DFT results

Q: What does r²SCAN+rVV10 give for Al2HgTe4 in #121?
A: The formation energy per atom is -0.44 eV/atom.

Q: What does r²SCAN with spin-orbit coupling give for Br2Ge3Se2 in #4?
A: The r2SCAN spin splitting at the valence band maximum is 8 meV, the r2SCAN-calculated Rashba SOC parameter α of the VB edge is 0.22 eV Å, the r2SCAN share of the spin texture along one axis near the VBM is 56 %, the overall uniaxial spin fraction at the valence band maximum in r²SCAN is 56 % and the CBM spin splitting (r2SCAN) is 3 meV.

Q: What does r²SCAN+rVV10 give for Si3Ta2Te in #63?
A: The volume per atom is 17.9 A^3/atom.

Q: What does r²SCAN+rVV10 give for LaSnZn in #194?
A: The free-carrier plasma frequency along the direction where it is highest is 1.76 eV and the largest minus smallest principal plasma frequency is 0.38 eV.

Q: What does r²SCAN+rVV10 give for AsCoLi in #129?
A: The net magnetization is 0.00 μ_B/atom.

Task: estimate the r2SCAN result for hcp HTc.
Answer: net magnetization 0.00 μ_B/atom

Task: estimate the HSE06 result for thortveitite-type Sc2Ge2O7 in C2/m.
Answer: net magnetization 0.00 μ_B/atom

Task: estimate the DD-r²SCANH with spin-orbit coupling result for rubidium tribromide (RbBr3) in #62.
Answer: computed band gap Eg 4.40 eV

Task: estimate the PBEsol result for cubic perovskite barium zirconate.
Answer: formation energy per atom -3.38 eV/atom
When it is measured, the formation enthalpy is -1779.5 kJ/mol (298 K).

Task: estimate the r2SCAN result for As2Co2Li in #139.
Answer: maximum local moment m_max 0.66 Bohr magnetons, magnetization 0.00 T, Fermi-level spin polarization magnitude 0.0 % and ferromagnetic stabilization energy relative to the lowest competing magnetic order -7 meV per magnetic atom

Task: estimate the r2SCAN result for CdZnCl4 in I-4.
Answer: highest Γ-point phonon frequency without LO–TO splitting 292 cm^-1, position of the strongest Raman peak between 120 and 400 cm⁻¹ 214 cm^-1, absolute Raman efficiency of the dominant line in the 120–400 cm⁻¹ window 163.7 10⁻⁹ per cm and steradian, total Raman scattering efficiency in the 120–400 cm⁻¹ range (excluding LO modes) 178.4 10⁻⁹ per cm and steradian and integrated intensity of the strongest Raman peak between 120 and 400 cm⁻¹ relative to the whole spectrum 44 %

Q: What does linear response in r²SCAN give for Au8Li in #139?
A: The electron-phonon coupling constant λ (r2SCAN) is 0.25.

Q: What does r2SCAN give for Ga2N8Si5 in #6?
A: The volume per atom is 10.4 A^3/atom.

Task: estimate the r²SCAN+rVV10 result for C2K2Ni in #164.
Answer: volume per atom 21.9 A^3/atom

Q: What does r²SCAN+rVV10 give for CaZr(BO3)2 in R-3?
A: The total (electronic + ionic) dielectric constant is 11.3.

Q: What does r2SCAN give for Na2O11Te4 in #44?
A: The total (electronic + ionic) dielectric constant is 15.6.

Q: What does r²SCAN with independent particles and r²SCAN's gap give for AuLaOTe in #129?
A: The IPA optical dielectric constant is 9.86 and the difference in optical absorption threshold between polarizations is 0.61 eV.

Task: estimate the r2SCAN result for O4Pb2Ti in #139.
Answer: mass density 8.90 g/cm^3 and cohesive energy 5.17 eV/atom

Q: What does r2SCAN give for Al7Cu5Y in #44?
A: The fraction of incident solar radiation absorbed by a flat surface is 36 %, the −ε′/ε″ (555 nm) is 0.13, the R(555 nm) is 62 %, the visible light transmission (VLT) at 10 nm film thickness is 14 %, the polarization-dependent reflectance difference (555 nm) is 2 points and the ωp,mid/ωp,max (principal values) is 0.84.

Task: estimate the B3LYP result for BeN2W in #160.
Answer: computed band gap Eg 2.35 eV

Task: estimate the phonons alone in r²SCAN, at 300 K result for La2MgSn2 in #127.
Answer: electron MFP at 300 K from r²SCAN 6.1 nm

Task: estimate the r2SCAN result for La2MgSi2Te2 in #160.
Answer: formation energy per atom -1.16 eV/atom

Q: What does r2SCAN give for Nb4Te4V in #87?
A: The net magnetization is 0.00 μ_B/atom.

Q: What does r2SCAN give for PdAu2 in I41/amd?
A: The net magnetization is 0.00 μ_B/atom.